Calculations on monolayer MoS2, after adsorbing 8.6 Cl per nm² (1.40 nm² cell) with r²SCAN+rVV10 (remark: a rebuilt layer, which a real surface needn't reach; from a provisional projection; its electronic state is in doubt) yield a mean ICOHP of the intact back bonds to S before the modification (lifted surface Mo bonded to 4 Cl of the added atoms) of -3.46 eV and a mean ICOHP of the intact back bonds to S after the modification (lifted surface Mo bonded to 4 Cl of the added atoms) of -3.90 eV.
With HISS, we obtain for the Si–vacancy pair in C (Fd-3m) (N↑ − N↓ equivalent to 1 μB at q = -1 and 0 μB at q = -2) (remark: such values missed their lab check) a relaxation energy (charge -1, from the geometry of charge -2) of 0.12 eV, a Huang Rhys factor (charge -1, from the geometry of charge -2) of 2.2, an effective phonon energy (charge -1, along the -1/-2 configuration coordinate) of 53 meV, a relaxation energy (charge -2, from the geometry of charge -1) of 0.34 eV, a Huang Rhys factor (charge -2, from the geometry of charge -1) of 4.0 and an effective phonon energy (charge -2, along the -1/-2 configuration coordinate) of 84 meV.
With r²SCAN+rVV10, we obtain for a free-standing (101) film of 8 cation layers cut from polar orthorhombic (Pca21) ZrO2 (polar axis c, with 1 × (O replaced by N on the positive face and H⁺ added on the negative face) per 37 Å² cell) (remark: not checked against measurements; the bare film is only metastable; sensitive to the arrangement of H) a change in ionisation energy from the bare film (from the bulk band edge, mean of both faces) of -0.54 eV.
With r²SCAN on r²SCAN+rVV10 geometries, we obtain for the reaction Si-C + HBr → Si-Br + H-C of one molecule with one Si-C bond in organosilicate glass (SiCOH) with CH2 as a quarter of its bridges (modelled as Si32C16O48H32) (at one 1.85 Å bond picked as typical, with the attacked Si bonded to 2 O and 2 C, and the leaving C to 2 H and 2 Si at angles of 110°, 110° and 111° to the bond) (remark: not checked against measurements; the glass is a bond-switching model) an energy of the molecule beside the bond before it reacts (relative to the free gas and the empty glass) of -0.25 eV.
With hybrid DFT (HSE06), we obtain for Re on Al's site in α-Al2O3 (R-3c) (charge +2, spin 1, about C1 symmetry, nucleus: O with 1 Re at 1.88 Å and 3 Al at 1.89 to 2.12 Å, 1.88 Å from the atom with the most spin) an isotropic ¹⁷O hyperfine coupling a of -0.68 MHz, an axial ¹⁷O hyperfine coupling b (A∥ = a + 2b) of -6.11 MHz, a quadrupole coupling eQVzz/h of ¹⁷O of -2.37 MHz, a field-gradient asymmetry η of 0.31, a net spin on the atom (in its Voronoi cell) of 0.080 electrons and a net p spin on the atom (in its PAW sphere) of 0.035 electrons.
Calculations on a pair made of W replacing In and a Zn-on-Ga antisite in InGaZnO4 (P2/m) (cation-ordered model, 6-fold O-coordinated In site, mean neighbour distance 2.19 Å, spin moment 0 μB at charge +2 and 1 μB at charge +1) with HSE06 + one-dimensional multiphonon theory (remark: such values missed their lab check badly, and real capture can be far faster) yield a direct multiphonon capture cross-section at 300 K (electron capture at charge +2) of 2.4e-14 cm², a direct multiphonon capture cross-section at 150 K (electron capture at charge +2) of 8.4e-15 cm², a direct multiphonon capture cross-section at 450 K (electron capture at charge +2) of 3.3e-14 cm², a direct multiphonon capture coefficient at 300 K (electron capture at charge +2) of 5.6e-07 cm³/s and an activation energy of the capture cross-section near 300 K (electron capture at charge +2) of 0.03 eV.
With detailed balance with unit sticking on RPBE//rev-vdW-DF2, we obtain for Al(CH3)F2* on Al-terminated D0₂₃ (tI16) ZrAl3(110) (remark: the same calculation in rev-vdW-DF2 missed its lab check on binding energies) a log10 of the desorption rate constant in s⁻¹ (200 °C) of 3.7, a log10 of the desorption rate constant in s⁻¹ (300 °C) of 6.1 and a log10 of the desorption rate constant in s⁻¹ (400 °C) of 7.7.
With transition-state theory with Eckart tunneling on PW6B95-D3(BJ)//ωB97X-D3(BJ), we obtain for the gas-phase addition MoO2(acac)2 + NH3 → Mo(NH2O)(acac)2(OH) (acac: acetylacetonate) (remark: not checked against measurements; needs a change of spin, so may be far slower; may be far slower at low pressure; a path in another spin may be far faster) a log10 of the rate constant in cm³ molecule⁻¹ s⁻¹ (100 °C, triplet path, high-pressure limit) of -52.3, a log10 of the rate constant in cm³ molecule⁻¹ s⁻¹ (200 °C, triplet path, high-pressure limit) of -44.1, a log10 of the rate constant in cm³ molecule⁻¹ s⁻¹ (300 °C, triplet path, high-pressure limit) of -38.7 and a log10 of the rate constant in cm³ molecule⁻¹ s⁻¹ (400 °C, triplet path, high-pressure limit) of -34.9.
With rev-vdW-DF2, we obtain for an ordered monolayer of the amine C18H39N (R-NH2 → RNH2*, R = octadecyl) on clean RuO2(110) surface (remark: this kind of calculation missed its lab check; r2SCAN+rVV10's magnetism here may be an artefact; at one density or more, without spin, though the layer may be magnetic) a packing density with the lowest energy per molecule (out of 2.55, 3.4 and 5.1) of 2.55 molecules/nm².
With rev-vdW-DF2, we obtain for a bilayer of GaSe-type GaInSe2 (Se-Ga-In-Se from the bottom) on ZrSe2 in AbC CaaC stacking (stacking written from the bottom layer up, anion sites capitalized, lattice mismatch fully accommodated by strain) (remark: not checked against measurements; sensitive to the choice of valence shells) an energy relative to AbC AbbA stacking of 86.87 meV per unit cell and an interlayer spacing between the facing atomic planes of 3.699 Å.
Calculations on Al(CH3)Cl2 adsorbed on the Co (0001) facet with rev-vdW-DF2 (remark: a bond is so stretched that an adsorbate may be little more than its pieces; some starts fell apart, so it may be short-lived) yield a shortest bond from adsorbate Al to surface Co of 2.35 Å, a shortest bond from adsorbate Cl to surface Co of 2.33 Å, a Al-C bond length within the adsorbate of 1.95 Å, a C-H bond length within the adsorbate of 1.10 Å and a Al-Cl bond length within the adsorbate of 2.29 Å.
Calculations on C on O's site next to La on Hf's site in monoclinic HfO2 (P21/c) (on the O site with 3 Hf neighbours at a mean 2.08 Å, net spin 0 μB at charge +3 and 1 μB at charge +2) with HISS (remark: it has rearranged away from the named sites; the host also self-traps holes; such barriers missed their lab check, and real ones can be far lower) yield a classical capture barrier from the configuration-coordinate curves (hole capture at charge +2) of 0.57 eV and a Marcus capture barrier (hole capture at charge +2) of 0.67 eV.
Calculations on Al at the Ru(0001)/N-terminated WC-type TaN(0001) coincidence interface (1.01 nm² of interface per solute atom, surface cell ratio 16:13, relative rotation 13.9°, residual TaN strain 2.2% / 2.2%) with DFT (PBEsol) (remark: not checked against measurements; an idealized interface, with no sites tried inside the TaN) yield a segregation energy from a substitutional site in bulk Ru (negative if bound) (most stable site) of -1.04 eV.
Calculations on the reaction PH3(g) + Cl* → PH2* + HCl(g) (exchange with a surface group; the molecule's H atom bonds to the surface group's Cl atom, and the rest of the molecule stays on the surface) at a surface In atom at the trench's edge on otherwise bare β2(2×4)-reconstructed InAs(001) surface (adjacent As-H group, surface supercell of 2.96 nm²) with r²SCAN+rVV10 (remark: not checked against measurements; the saddle may be that of another motion) yield an activation barrier (from the adsorbed state) of 1.33 eV, a transition-state energy (relative to the separated reactants) of 0.50 eV, a reverse barrier (from the adsorbed products) of 0.00 eV and an overall barrier (largest rise from any state to a later one, desorption included) of 1.94 eV.
With LAK ΔSCF on r²SCAN geometries, we obtain for an In atom (neighbours O at 2.07, 2.09, 2.21, 2.22, 2.26 and 2.47 Å; nearest metal Ga at 2.95 Å; 3.39 Å from the defect) at an O vacancy (charge +2; the missing O was bonded to 1 In and 2 Ga; nearest metals Ga at 1.8 Å, Ga at 2.3 Å, In at 2.5 Å, In at 3.1 Å and In at 3.4 Å) in amorphous In-Ga oxide (In:Ga = 1:1) (remark: not checked against measurements; a learned potential made the glass; without the cell's charged background, about 0.2 eV higher per unit of positive charge) a core-level In 3d binding-energy shift (relative to its element's mean in the defect-free film) of -0.01 eV.
Calculations on the cleavage of SiH4* into SiH3* and H* on the (100) face of Co/Si-terminated CoSi predosed with 1.3 iPr-amd per square nanometre (1.56 nm² cell, iPr-amd: N,N'-diisopropylacetamidinate) with rev-vdW-DF2 (remark: not checked against measurements; it may split as it lands) yield a reaction energy (each species adsorbed separately) of -0.47 eV.
With DFT (r2SCAN), we obtain for Sn on Ga's site next to interstitial N in wurtzite GaN (P63mc) (charge 0, C1 but nearly Cs symmetry, atom: the defect's N, with 1 N, 2 Ga and 1 Sn as neighbours) an on-site force constant (stiffest axis, with all other atoms held) of 36.1 eV/Å², an on-site force constant (middle axis, with all other atoms held) of 12.8 eV/Å² and an on-site force constant (softest axis, with all other atoms held) of 11.5 eV/Å².
With hybrid DFT (HSE06), we obtain for Mn replacing Si in 3C-SiC (3C polytype, charge 0, spin 3/2, about Cs symmetry, nucleus: C with 3 Si at 1.87 to 1.89 Å and 1 Mn at 1.97 Å, 1.97 Å from the atom with the most spin, mean of 2 alike) an isotropic ¹³C hyperfine coupling a of -22.8 MHz, an axial ¹³C hyperfine coupling b (A∥ = a + 2b) of -4.86 MHz, a net spin on the atom (in its Voronoi cell) of -0.179 electrons, a net s spin on the atom (in its PAW sphere) of -0.013 electrons and a net p spin on the atom (in its PAW sphere) of -0.118 electrons.
With r²SCAN+rVV10, we obtain for the etch step (*Ge)GeBr3 → *GeBr + GeBr2(g) (GeBr2 leaving) on (111)-oriented germanium in which every top surface atom carries one H atom (computational cell spanning 1.25 nm² in the surface plane) (remark: its k-points omit Γ, so the gap may be too wide) a highest occupied level of the slab (before the step, relative to vacuum) of -5.28 eV, a lowest unoccupied level of the slab (before the step, relative to vacuum) of -3.79 eV and a highest occupied level of the slab (after the step, with any gaseous product gone, relative to vacuum) of -4.98 eV.
Calculations on the reaction O-Ni(C5H5)* + H2O → O-Ni(OH)* + CpH (co-reactant's ligand exchange; following O-H* + NiCp2 → O-Ni(C5H5)* + CpH; the grafted Ni is bonded to one O of the surface) on low-cristobalite SiO2(101) with 4.9 single silanol groups per square nanometre (cell cross-section 1.63 nm² parallel to the surface) with transition-state theory on r²SCAN+rVV10 (remark: this method missed its lab check on barriers; a higher saddle may lie on the way; the products lie above the transition state) yield a log10 of the rate of crossing the barrier in s⁻¹ (from the gas at 1 Torr, per free site, 100 °C) of -2.6, a log10 of the rate of crossing the barrier in s⁻¹ (from the gas at 1 Torr, per free site, 200 °C) of -1.7, a log10 of the rate of crossing the barrier in s⁻¹ (from the gas at 1 Torr, per free site, 300 °C) of -1.1, a log10 of the rate of crossing the barrier in s⁻¹ (from the gas at 1 Torr, per free site, 400 °C) of -0.6, a log10 of the rate constant of crossing the barrier in s⁻¹ (from the adsorbed state, 100 °C) of -1.7 and a log10 of the rate constant of crossing the barrier in s⁻¹ (from the adsorbed state, 200 °C) of 1.3.
With transition-state theory with Eckart tunneling on ωB97M-V//ωB97X-D3(BJ), we obtain for the gas-phase protolysis SiI2(OCH3)2 + HI → SiI3OCH3 + CH3OH (remark: this method missed its lab check on rates) a log10 of the reaction probability per collision (100 °C, high-pressure limit) of -17.2, a log10 of the reaction probability per collision (200 °C, high-pressure limit) of -14.5, a log10 of the reaction probability per collision (300 °C, high-pressure limit) of -12.8 and a log10 of the reaction probability per collision (400 °C, high-pressure limit) of -11.6.
Calculations on an Al atom (bonded to 3 N at 1.87 to 1.88 Å and 1 S at 2.25 Å; bonded to the added S; 1.7 Å into the Al0.25Ga0.75N from the interface at the N face (000-1) of Al0.25Ga0.75N) at an N dangling bond (backed by three Al) with S in place of the N (charge 0; 0.7 Å into the Al0.25Ga0.75N from the interface at the N face (000-1) of Al0.25Ga0.75N) in a stack of Al2O3 on Al0.25Ga0.75N(0001) with r²SCAN ΔSCF on HSE06 geometries (remark: atoms' shifts narrowly missed their lab check; one small model of the interface; the glass has partly ordered; the frozen core made Al's shifts 12% off in test molecules) yield a core-level Al 2p binding-energy shift (relative to the mean line inside the Al0.25Ga0.75N without the defect) of 0.09 eV.
With rev-vdW-DF2, we obtain for an ordered monolayer of the carboxylic acid C12H25NO2 (R-COOH → RCOO* + ½ H2, R = 11-aminoundecyl) on bare Mo(110) (3.58 molecules per nm², 1 per cell) (remark: this kind of calculation missed its lab check; such tilts were far too large; a carboxylate has bent over, and binds through its carbon too) a tilt of the tails from the surface normal of 52 degrees.
Calculations on a C atom (bonded to 3 H and Si; one of 3 alike) of intact adsorbed SiMe3(OMe) on bare, unpassivated (101) surface of the anatase polymorph of TiO2 (surface concentration Γ = 0.86 nm⁻²) with PBEsol ΔSCF on r²SCAN+rVV10 geometries (remark: not checked against measurements) yield a core-level C 1s binding-energy shift (relative to C bonded to 3 H and Si in gaseous SiMe3(OMe)) of 0.16 eV.